Computed values

Rb2PbP2O7 (space group C2/c) was studied in r2SCAN, where its hole effective mass at 21° from the a axis equals 1.7 m0, its hole mass along an axis tilted 5° from [101] equals 4.0 m0 and its m*_h,b equals 4.9 m0.
CsRbUO4 (space group I4mm) was studied in r2SCAN, where its energy above the convex hull equals 5 meV/atom, its cohesive energy equals 5.44 eV atom⁻¹, its calculated density equals 6.18 g/cm^3 and its formation energy per atom including spin-orbit coupling equals -2.866 eV atom⁻¹.
MnCoNiSb (space group F-43m) was studied in r2SCAN, where its net magnetization equals 1.27 T and its spin polarisation P(E_F) equals -52 %.
CaAg4Au (space group F-43m) was studied in r2SCAN, where its E_form equals -0.22 eV atom⁻¹.
Within r2SCAN, Ta2Ga (space group I4/mcm) is found to have a worst-axis ρ_0λ of 21.3 ×10⁻¹⁶ Ω m².
Hf8MnPd3 (space group P4/mmm) was studied in r2SCAN, where its E_form equals -0.38 eV atom⁻¹.
Within r²SCAN+rVV10, UO2(O2)·4H2O (space group C2/c) is found to have a H 1s orbital occupancy per atom of 0.4 and a normalized first moment of the occupied H 1s projected density of states about the VBM of -6.93 eV.
Within r2SCAN, Ba2Ta15O32 (space group R-3) is found to have a Ba 5p orbital occupancy per atom of 5.9, a barycentre of the filled part of the Ba 5p band referenced to the Fermi energy of -14.44 eV, a Ta 5d orbital occupancy per atom of 2.7, a barycentre of the filled part of the Ta 5d band referenced to the Fermi energy of -6.00 eV, an O 2p orbital occupancy per atom of 4.9 and a barycentre of the filled part of the O 2p band referenced to the Fermi energy of -6.37 eV.
Sr11Au4In9 (space group Cmmm) was studied in r2SCAN, where its mean atomic volume equals 30.6 Å³/atom.
Within r2SCAN, FeZn2Al (space group I4/mmm) is found to have an average interband dielectric loss factor ε″ over the 800–2500 nm band of 28.
KSrFeAmO6 (space group F-43m) was studied in r²SCAN+U shifted to the HSE06 gap, where its static index of refraction (electronic only) equals 2.57, its high-frequency relative permittivity equals 6.58, its real refractive index (589 nm) equals 2.39, its absorption threshold for vertical transitions at α = 1 μm⁻¹ equals 1.84 eV, its computed E_onset − E_g equals 0.22 eV and its absorption threshold for vertical transitions at α = 10 μm⁻¹ equals 1.85 eV.
Within r2SCAN, HfSn (space group P213) is found to have a Re ε_r at 633 nm wavelength of 2.0 and an ε_2 at 633 nm of 15.
MgGa2I8 (space group C2/m) was studied in r²SCAN+rVV10, where its m*_DOS (electrons) equals 0.92 m0, its N_C (300 K) equals 2.2e+19 cm^-3, its gap to the next-higher conduction band equals 0.54 eV, its valence-band hole effective mass equals 1.7 m0, its hole density-of-states effective mass equals 3.1 m0 and its N_V (300 K) equals 1.4e+20 cm^-3.
Within r2SCAN, Hf2ZrIrAu2Ga3 (space group Amm2) is found to have a Re ε_r at 633 nm wavelength of 5.4 and an ε_2 at 633 nm of 18.
Within r²SCAN+rVV10, Sr3AgN (space group Pm-3m) is found to have a D(E_F) of 0.53 per eV per atom.
Within r2SCAN, Sc4Pd3Ga (space group R-3m) is found to have a shear elastic modulus of 43.2 GPa, an E of 115 GPa, a Poisson's ratio σ of 0.33, a calculated density of 6.51 g/cm^3, a bulk modulus of 112 GPa and an elastic anisotropy index Aᵁ of 0.11.